{"compound": "Ta3W2Nb", "space_group": "P4/mmm", "method": "r²SCAN", "density of states within about 0.2 eV of the Fermi level [states/eV per atom]": 0.932, "Drude plasma energy (mean over directions) [eV]": 6.903, "Drude plasma energy (in the basal plane) [eV]": 7.597, "Drude plasma energy (along c) [eV]": 5.245, "resistivity times mean free path, ρλ (mean over directions) [10⁻¹⁶ Ω m²]": 6.406, "resistivity times mean free path, ρλ (in the basal plane) [10⁻¹⁶ Ω m²]": 5.224}
{"compound": "tantalum chromium carbide TaCrC", "space_group": "No. 156", "method": "OFR2", "density of states within about 0.2 eV of the Fermi level [states/eV per atom]": 0.448, "mean Fermi velocity [10⁵ m/s]": 3.804}
{"compound": "Pd-Cd compound Pd3Cd2", "space_group": "No. 139", "method": "SCAN+rVV10", "density of states within about 0.2 eV of the Fermi level [states/eV per atom]": 0.286}
{"compound": "NiAu4In", "space_group": "P4/mmm", "system": "on the lattice of NiAu4Ag", "method": "r2SCAN+rVV10", "density of states within about 0.2 eV of the Fermi level [states/eV per atom]": 0.431}
{"compound": "Ba-Pt-Zn compound BaPt2Zn2", "space_group": "No. 139", "system": "shear strain of +1.12% between the [100] and [001] directions", "method": "HISS", "density of states within about 0.2 eV of the Fermi level [states/eV per atom]": 0.249, "energy relative to the unstrained cell [meV/atom]": 0.328, "shear stress [GPa]": 0.439}
{"compound": "Ca-Au-Cu compound Ca2AuCu", "space_group": "No. 225", "method": "LDA (VWN)", "density of states within about 0.2 eV of the Fermi level [states/eV per atom]": 0.736, "mean Fermi velocity [10⁵ m/s]": 6.036}
{"compound": "Ca-Au compound Ca2Au", "space_group": "No. 64", "system": "-1% [100] uniaxial strain", "method": "LDA", "density of states within about 0.2 eV of the Fermi level [states/eV per atom]": 0.803}
{"compound": "Mg-Pt-Zn-Ga compound Mg3Pt2ZnGa3", "space_group": "No. 189", "method": "r²SCAN", "density of states within about 0.2 eV of the Fermi level [states/eV per atom]": 0.265}
{"compound": "TaWS2Se2", "space_group": "P3m1", "system": "+2% biaxial strain in the (0001) plane", "method": "LAK", "density of states within about 0.2 eV of the Fermi level [states/eV per atom]": 0.420}
{"compound": "Mg-Hf-Pt-Zn compound MgHfPtZn", "space_group": "No. 216", "system": "ε_biax = +1.5% in the (001) plane, all other strains zero", "method": "HSE12s", "density of states within about 0.2 eV of the Fermi level [states/eV per atom]": 0.391, "mean Fermi velocity [10⁵ m/s]": 5.163, "energy relative to the unstrained cell [meV/atom]": 6.351, "mean in-plane stress, positive in tension [GPa]": 3.785}
{"compound": "monoclinic P2W", "method": "GGA-PBEsol", "density of states within about 0.2 eV of the Fermi level [states/eV per atom]": 0.273, "shear modulus (Hill average) [GPa]": 124.9, "Young's modulus (Hill average) [GPa]": 312.0, "Poisson's ratio (Hill average)": 0.249, "longitudinal speed of sound in a polycrystal [km/s]": 6.298, "transverse speed of sound in a polycrystal [km/s]": 3.641}
{"compound": "Ti-Cu-Al compound Ti2CuAl5", "space_group": "No. 65", "method": "HSE", "density of states within about 0.2 eV of the Fermi level [states/eV per atom]": 0.258}